Simulation summary

Q: What does PBEsol give for Nb2CAs MAX phase ((0001) plane strained biaxially by -2.4%)?
A: The D(E) averaged from about 0.2 eV below to about 0.2 eV above EF is 0.381 states/eV per atom, the E_strain is 14.82 meV atom⁻¹ and the avg. in-plane stress (+ = tension) is -6.956 GPa.

Q: What does SCAN give for Nb2Ti3C2N3 (space group R3m)?
A: The D(E) averaged from about 0.2 eV below to about 0.2 eV above EF is 0.414 states/eV per atom.

Q: What does PBE give for TiScC2 (space group R-3m) ([0001] axis strained uniaxially by -2%)?
A: The D(E) averaged from about 0.2 eV below to about 0.2 eV above EF is 0.454 states/eV per atom, the average band velocity magnitude at EF is 5.540 10⁵ m/s, the E_strain is 3.582 meV atom⁻¹ and the uniaxial stress (+ tensile, − compressive) is -5.003 GPa.

Task: estimate the PBEsol result for rhodium silicide (space group P2_1/c) ((001) plane strained biaxially by -2.25%).
Answer: D(E) averaged from about 0.2 eV below to about 0.2 eV above EF 0.113 states/eV per atom

Task: estimate the PBEsol result for GeSi3C3Sn (space group P3m1) ([1-100] axis strained uniaxially by +1%).
Answer: D(E) averaged from about 0.2 eV below to about 0.2 eV above EF 0.156 states/eV per atom

Task: estimate the RPBE result for Ga2ScBN4 (space group P-6m2).
Answer: D(E) averaged from about 0.2 eV below to about 0.2 eV above EF 0.189 states/eV per atom

Task: estimate the PBE result for Ru5Mo (space group Cm).
Answer: D(E) averaged from about 0.2 eV below to about 0.2 eV above EF 0.829 states/eV per atom

Task: estimate the rev-vdW-DF2 result for Sn2TaS3Se3 (space group P3m1) (at 0.5 GPa).
Answer: D(E) averaged from about 0.2 eV below to about 0.2 eV above EF 0.255 states/eV per atom

Task: estimate the PBEsol result for CuNi3 (space group Pm-3m) (at 8 GPa) (remark: doubtful).
Answer: D(E) averaged from about 0.2 eV below to about 0.2 eV above EF 1.137 states/eV per atom and spin polarisation near the Fermi level -51.77 %

Q: What does PBEsol give for hcp Mg (space group P63/mmc)?
A: The D(E) averaged from about 0.2 eV below to about 0.2 eV above EF is 0.404 states/eV per atom.

Q: What does PBE give for VBC (space group P-6m2) (+2.4% (11-20) biaxial strain, out-of-plane dimension fixed)?
A: The D(E) averaged from about 0.2 eV below to about 0.2 eV above EF is 0.627 states/eV per atom and the average band velocity magnitude at EF is 4.072 10⁵ m/s.

Q: What does PBEsol give for NaFe2S4 (space group P2/m)?
A: The D(E) averaged from about 0.2 eV below to about 0.2 eV above EF is 0.782 states/eV per atom, the spin polarisation near the Fermi level is -97.31 % and the largest atomic spin magnetic moment is 1.437 μ_B.

Q: What does PBE give for ZrRu3C (space group Pm-3m) (+3% shear strain between [001] and [110])?
A: The D(E) averaged from about 0.2 eV below to about 0.2 eV above EF is 0.312 states/eV per atom, the E_strain is 5.336 meV atom⁻¹ and the shear stress σs is 4.187 GPa.

Task: estimate the PBEsol result for Ni2Pd2GeSi3 (space group Pm).
Answer: D(E) averaged from about 0.2 eV below to about 0.2 eV above EF 0.299 states/eV per atom

Q: What does PBEsol give for rock-salt YAs (space group Fm-3m)?
A: The D(E) averaged from about 0.2 eV below to about 0.2 eV above EF is 0.114 states/eV per atom.

Task: estimate the r2SCAN result for CuIn (space group P4/mmm) (started as P4/mmm).
Answer: D(E) averaged from about 0.2 eV below to about 0.2 eV above EF 0.320 states/eV per atom and average band velocity magnitude at EF 11.52 10⁵ m/s

Q: What does PBE+rVV10L give for PtSnSe4 (space group P3m1)?
A: The D(E) averaged from about 0.2 eV below to about 0.2 eV above EF is 0.142 states/eV per atom.

Task: estimate the PBEsol result for SbO2Br (space group P4/mmm) (remark: doubtful).
Answer: D(E) averaged from about 0.2 eV below to about 0.2 eV above EF 0.397 states/eV per atom

Q: What does PBEsol give for Ni2LaSi3 (space group P6/mmm) ((0001) plane strained biaxially by +0.8%)?
A: The D(E) averaged from about 0.2 eV below to about 0.2 eV above EF is 0.470 states/eV per atom, the E_strain is 1.357 meV atom⁻¹ and the avg. in-plane stress (+ = tension) is 1.919 GPa.

Task: estimate the GFN1-xTB (tight binding) result for NbWS4 (space group P-6m2) (+3% biaxial strain in the (0001) plane, other dimensions held).
Answer: D(E) averaged from about 0.2 eV below to about 0.2 eV above EF 0.797 states/eV per atom, E_strain 17.89 meV atom⁻¹ and avg. in-plane stress (+ = tension) 5.217 GPa

Task: estimate the AM05 result for B2 MgLa (space group Pm-3m).
Answer: D(E) averaged from about 0.2 eV below to about 0.2 eV above EF 1.052 states/eV per atom and average band velocity magnitude at EF 3.423 10⁵ m/s

Task: estimate the PBE result for Mo3NbC2N2 (space group P3m1).
Answer: D(E) averaged from about 0.2 eV below to about 0.2 eV above EF 0.285 states/eV per atom, modulus of rigidity (Hill average) 219.7 GPa, modulus of elasticity (Hill average) 539.2 GPa, elastic modulus C11 576.1 GPa, elastic modulus C12 189.4 GPa and elastic modulus C13 177.2 GPa

Task: estimate the optB88-vdW result for TaNi3Cu3Ga (space group Pmmm) (at 12 GPa).
Answer: D(E) averaged from about 0.2 eV below to about 0.2 eV above EF 0.917 states/eV per atom

Q: What does PBEsol give for a sheet of RuPd4AlI2 (+2% biaxial strain in its plane)?
A: The D(E) averaged from about 0.2 eV below to about 0.2 eV above EF is 0.946 states/eV per atom, the E_strain is 6.341 meV atom⁻¹ and the average in-plane stress (tensile positive) is 2.226 N/m.

Task: estimate the r2SCAN result for In2Sb2PAs3 (space group Pmm2) (shear strain of +1.12% between the [010] and [001] directions) (remark: doubtful).
Answer: D(E) averaged from about 0.2 eV below to about 0.2 eV above EF 0.233 states/eV per atom

Task: estimate the PBE result for CuAu2Zr6 (space group C2/m) (shear strain of +2.4% between the [010] and [100] directions).
Answer: D(E) averaged from about 0.2 eV below to about 0.2 eV above EF 0.590 states/eV per atom, E_strain 1.969 meV atom⁻¹ and shear stress σs 1.239 GPa

Task: estimate the PBEsol result for PdPtFe2 (space group Pmmm).
Answer: D(E) averaged from about 0.2 eV below to about 0.2 eV above EF 0.647 states/eV per atom, average band velocity magnitude at EF 4.430 10⁵ m/s, spin polarisation near the Fermi level -45.37 % and largest atomic spin magnetic moment 2.871 μ_B

Q: What does LDA (VWN) give for ZnCuMn2 (space group P4/mmm) (remark: not the ground state)?
A: The D(E) averaged from about 0.2 eV below to about 0.2 eV above EF is 0.980 states/eV per atom, the average band velocity magnitude at EF is 2.378 10⁵ m/s, the spin polarisation near the Fermi level is -60.59 % and the largest atomic spin magnetic moment is 3.143 μ_B.

Task: estimate the PBEsol result for NiCo7 (space group Pmm2) ((001) plane strained biaxially by -1.5%).
Answer: D(E) averaged from about 0.2 eV below to about 0.2 eV above EF 0.789 states/eV per atom, spin polarisation near the Fermi level -58.70 %, largest atomic spin magnetic moment 1.573 μ_B, E_strain 6.774 meV atom⁻¹ and avg. in-plane stress (+ = tension) -7.154 GPa

Q: What does PBE give for GeSiCSn (space group Pmm2)?
A: The D(E) averaged from about 0.2 eV below to about 0.2 eV above EF is 0.285 states/eV per atom and the average band velocity magnitude at EF is 8.194 10⁵ m/s.

Q: What does PBE give for distrontium cuprate (space group Immm) (-2.4% (001) biaxial strain, out-of-plane dimension fixed)?
A: The D(E) averaged from about 0.2 eV below to about 0.2 eV above EF is 0.124 states/eV per atom, the E_strain is 12.82 meV atom⁻¹ and the avg. in-plane stress (+ = tension) is -5.825 GPa.

Q: What does r2SCAN give for WNbTe4 (space group P-6m2)?
A: The D(E) averaged from about 0.2 eV below to about 0.2 eV above EF is 0.513 states/eV per atom.